First-principles data

| compound | space group | system | functional | remark | result |
|---|---|---|---|---|---|
| surface reaction SiHI* → SiH* + I* on the Si-terminated MnP-type RhSi(011) surface (axes b < a < c) | - | - | r2SCAN+rVV10//rev-vdW-DF2 | the same calculation in rev-vdW-DF2 missed its lab check | forward barrier Ea,fwd, referenced to the adsorbed reactant 0.30 eV |
| dehydrated a-SiO2 (1.4 free OH nm⁻², strained and exposed Si) | - | reaction PH2(tBu) → PH(tBu)* + H* (opening one of the surface's Si-O bonds; PH2(tBu) = (tert-butyl)phosphine), 1.45 nm² cell | ωB97M-V//r2SCAN+rVV10 | not checked against measurements; one patch of a glass that a learned potential made; the slab has a lower form | energy change of reaction from isolated reactants to adsorbed products -0.77 eV |
| diamond-cubic Ge | Fd-3m | W on Ge's site, with the pure elements as reservoirs | r2SCAN with HSE06 band edges | an unsure finite-size correction; not checked against measurements | defect formation enthalpy with the Fermi energy at midgap 3.43 eV; thermodynamically stable charge state at EF = E_VBM + Eg/2 0.00 e |
| polar o-Hf0.5Zr0.5O2 with 6.25% of the cations replaced by Yb and 1.56% of the O sites left vacant as compensation | - | stress-free, one quasi-random Hf15Zr15Yb2O63 cell, uniform polarization reversal with the polar and spacer layers swapping roles | r2SCAN+rVV10 | - | mean anion displacement relative to the cations 0.538 Å; anion effective charge Z_eff averaged over its displacement -1.96 e |
| amorphous InGaZnO4 (a-InGaZnO4) | - | O atom (neighbours Ga at 1.88 Å (which has 4 O), Zn at 2.04 Å (4 O), In at 2.11 Å (5 O), Zn at 2.37 Å (4 O); 2.05 Å from the defect) at an O vacancy (charge +2; the missing O was bonded to 2 In and 2 Zn; nearest metals Zn at 2.1 Å, In at 2.3 Å, In at 2.4 Å, Zn at 2.6 Å and Ga at 3.2 Å) | r2SCAN with a full core hole | such values missed their lab check; a learned potential made the glass | O K-edge NEXAFS onset shift referenced to the same atom without the defect -0.24 eV; O K-edge XAS centroid shift vs. the same atom in the defect-free structure -0.39 eV |
| Sb substituting for Si at the coincidence interface of B20 CoSi(001) with Ti-terminated TiN(111) | - | one solute atom per 1.15 nm², matched at 6:15 surface cells, rotated by 0°, TiN strained by 1.5% and -2.4% | RPBE | the same calculation in r2SCAN missed its lab check; an idealized interface, with no sites tried inside the TiN; the interface was relaxed in a higher electronic state; the conductor would break within itself first | Rice-Wang strengthening energy per solute atom (positive = strengthening, negative = embrittling), solute remaining on the CoSi surface -1.47 eV |
| gas-phase reaction PdCl2(cod) → PdCl(cod) + Cl | - | cod: 1,5-cyclooctadiene | a collision-limit estimate on r2SCAN-D4//PBE0-D3(BJ) | not checked against measurements | maximum possible log10 k∞ at 200 °C, k∞ in s⁻¹ -15.7; maximum possible log10 k∞ at 300 °C, k∞ in s⁻¹ -9.9; maximum possible log10 k∞ at 400 °C, k∞ in s⁻¹ -5.8 |
| splitting of surface-bound HI into adsorbed hydrogen and iodine atoms on Al-terminated Al3Ta(110) | - | - | optB88-vdW//rev-vdW-DF2 | not checked against measurements | ΔE of reaction with adsorbates at infinite separation -1.42 eV |
| tellurium-I | - | Br_Te | r2SCAN+rVV10 | - | number of unpaired electrons in the +1 charge state 0.0; number of unpaired electrons in the 0 charge state 1; number of unpaired electrons in the -1 charge state 0.0; local magnetic moment on the Br atom in charge state 0, within its PAW sphere 0.05 μB |
| zinc oxide | P6_3mc | interstitial He at the I2 stacking fault on (0001), charge 0 | r²SCAN | not checked against measurements | defect–fault interaction energy at the energetically preferred fault site, negative if attractive 0.276 eV; ΔE_seg (most favorable site near the fault, negative = segregation favored) -0.001 eV |
| the gas-phase dissociative electron attachment e⁻ + ZnH(OMe) → ZnH + OCH3⁻ | - | - | PBE0-D3(BJ)//ωB97X-D3(BJ) | not checked against measurements | reaction threshold energy from thermochemistry at 0 K 2.09 eV |
| Os2Al3-type Os2Al3(110) with a flat, clean surface | - | primitive surface cell | PBEsol + Boltzmann transport | the same calculation in r2SCAN missed its lab check on pure metals | 1 − p, with p the Fuchs specularity parameter (0 for specular reflection) 0.355; ⟨Δρ·d⟩ per surface, average over current directions, thick film 19.60 μΩ cm nm; (ρ_film − ρ0)·t/2 for a thick film with two identical surfaces, j ∥ [1-10] 13.72 μΩ cm nm; (ρ_film − ρ0)·t/2 for a thick film with two identical surfaces, j ∥ [001] 25.46 μΩ cm nm; 1 - p, unrelaxed (0 for a specular surface) 0.316; slope of film resistivity versus inverse thickness per surface, thick-film limit, if surface scattering were fully diffuse 55.19 μΩ cm nm |